According to hybrid DFT (HSE06), MgZn7O8 (P3m1) has a computed band gap of 2.80 eV. At the hybrid DFT (HSE06) level, Mg6SeS5 (C2/m) shows a computed band gap of 3.53 eV. At the GW (G0W0 from r2SCAN) level, monoclinic zinc tungstate (start: r²SCAN) shows a computed band gap of 4.61 eV. At the hybrid DFT (HSE06) level, Ca2CoSi2O7 (P-421m) shows a computed band gap of 4.42 eV.